First-principles data

Crystal & Case & Theory & Remark & Result \\
\hline
transition state of the gas-phase protolysis Si(CH3)2(N(CH3)2)(NH2) + NH3 → Si(CH3)(N(CH3)2)(NH2)2 + CH4 & singlet reaction channel & ωB97X-D3(BJ) & - & Si-C distance (breaking bond) 2.42 Å; Si-C Mayer bond order (breaking bond) 0.54; H-N distance (breaking bond) 1.15 Å; H-N Mayer bond order (breaking bond) 0.60; Si-N distance (forming bond) 1.88 Å; Si-N Mayer bond order (forming bond) 0.72 \\
transition state of the gas-phase reaction CoCp(CO)2 + SiF(OSiH3)3 → CoF(CO)2 + Si(OSiH3)3(cyclo[CHCHCHCHCH]) & singlet path, step 2 of 2; second reactant: a molecular model of a fluoride; surface modeled: silica & ωB97X-D3(BJ) & another of the model's groups binds in the highest saddle, which may lie too low & Si-C distance (bond that the reaction forms) 1.92 Å; Si-C Mayer bond order (bond that the reaction forms) 0.91 \\
intermediate in the aqueous cleavage of the Si-C bond of Si(OH)3-CH3 (a cluster model of a low-k organosilicate) by F⁻ & 4 further explicit waters, etchant at 1 mol/L, associative path; at this point: adduct & B3LYP-D4/C-PCM & - & Si-C distance (bond to the leaving group) 1.875 Å; Si-F distance (new bond) 1.860 Å; angle between the new bond and the bond to the leaving group 89 degrees \\
transition state of the gas-phase reaction CoCp(CO)2 + Si(OH)(OSiH3)3 → Co(OH)(CO)2 + Si(OSiH3)3(cyclo[CHCHCHCHCH]) & singlet path; second reactant: a molecular model of a lone silanol; surface modeled: silica & ωB97X-D3(BJ) & another of the model's groups binds in the highest saddle, which may lie too low & Si-C distance (forming bond) 2.32 Å; Si-C Mayer bond order (forming bond) 0.38 \\
the transition state of the gas-phase ligand exchange SnH(CH3)3 + SiH4 → SnH2(CH3)2 + SiH3CH3 & singlet path & ωB97X-D3(BJ) & - & Si-C distance (forming bond) 2.21 Å; Si-C Mayer bond order (forming bond) 0.59 \\